DFT results

compound, system, theory, remark, optical permittivity along a, optical permittivity along b, optical permittivity along c
TiO₂ with a rutile-type crystal structure, "(001) film strained 50% of the way to the lattice of RuO2, space group P42/mnm, the ideal rutile cell's axes a ≤ b", PBEsol, the same calculation in PBEsol on the r2SCAN+rVV10 structure missed its lab check, 7.50, 7.50, 8.76
(110) SrTiO₃/LaScO₃ perovskite SL, "1 and 1 cation planes in turn, stress-free, space group P21, pseudocubic axes a ≤ b", LDA, the same calculation in PBEsol on the r2SCAN+rVV10 structure missed its lab check, 5.38, 5.50, 5.38
8-formula-unit SrTiO₃ perovskite supercell with 3 Ca substituted for Sr, "one quasi-random cell, stress-free, space group Pm, pseudocubic axes a ≤ b ≤ c", PBEsol on r2SCAN+rVV10 geometries, this method missed its lab check, 6.24, 6.21, 6.06
4-formula-unit SrTiO₃ perovskite supercell with 1 Hf substituted for Ti, "(110) film at -2% biaxial strain, space group P1, pseudocubic axes a ≤ b", PBEsol, the same calculation in PBEsol on the r2SCAN+rVV10 structure missed its lab check; for one orientation of the dopants, 5.56, 5.58, 5.68